DFT results

According to DFT (r2SCAN), Lu4Te3S3O [C2] has an energy of formation of -2.03 eV/atom.
According to optPBE-vdW, SiSbTe3 [R-3] has a volume of 34.1 Å³/atom.
According to DFT (r2SCAN), the (101̄0) surface plane of CoLaZn [P6̄2m, hexagonal] (t_film = 18.2 Å) has a work function of 2.69 eV.
At the DFT (r2SCAN) level, the (100) surface plane of BiCa₂F [P2₁/c, monoclinic] (t_film = 8.8 Å) shows a surface energy of 0.50 J/m2.
At the DFT (PBEsol) level, the (112̄0) surface plane of GeS [R3m, rhombohedral] (t_film = 11.3 Å) shows a mean distance to the nearest neighbour of 2.435 Å, a distance between the film's outermost nuclei of 9.369 Å and a shortest distance between two atoms of 2.380 Å.
According to HSE12s+SOC, the (100) surface of Tl4InBr5 [I4/m] (15.5 Å film) has an ionization energy of 5.56 eV.
At the DFT (r2SCAN) level, Mn₄PbSc₄Si₃ [I4mm, tetragonal] shows a density of 5.208 g/cm³, a mean distance to the nearest neighbour of 2.703 Å, a lattice constant a of 5.600 Å, a lattice constant c of 14.05 Å, a mean distance from Pb to its 9 nearest neighbours of 2.831 Å and a mean distance from Si to its 9 nearest neighbours of 2.755 Å.
According to TM, a neutral S vacancy (site 1 of 2) in GeP₃S₄Y₈ [R3̄m, rhombohedral] (32-atom host supercell, chemical potentials taken from the elemental phases) (remark: doubtful: it includes the strain energy of another functional's geometry) has a defect formation energy of 4.75 eV.
At the DFT-LDA level, C incorporated on the N sublattice in In₃La₉N₂ [P3̄m1, trigonal] (1-in-4 replacement) shows a density of states within about 0.4 eV of the Fermi level of 0.831 states/eV per atom.
At the PET-OMAD-S (machine-learned potential) level, the (110) surface plane of Ag₃CuLa₄ [P4/mmm, tetragonal] (t_film = 5.2 Å) shows a surface energy of 0.72 J/m2.
At the PET-MAD-S 1.6 (machine-learned potential) level, Pb incorporated on the Tl sublattice (site 1 of 2) in SbScTe₄Tl₂ [P2/m, monoclinic] (1-in-8 replacement) shows a substitution energy of 0.26 eV.
At the DFT (r2SCAN) level, a neutral Pt vacancy (next to 3 Ca and 6 Ge) in CaPtGe [P31m] (27-atom cell, from the pure elements) shows a defect formation energy of 2.39 eV.